{"formula": "AgSrBa", "sg": "I4mm", "xc": "PET-MAD-S 1.6 (machine-learned potential)", "polycrystalline shear modulus in the Voigt-Reuss-Hill approximation [GPa]": 10.87, "Young's modulus (Voigt–Reuss–Hill average) [GPa]": 27.48, "elastic constant C11 [GPa]": 38.94, "elastic constant C12 [GPa]": 9.01, "elastic constant C13 [GPa]": 10.38, "elastic constant C33 [GPa]": 37.34}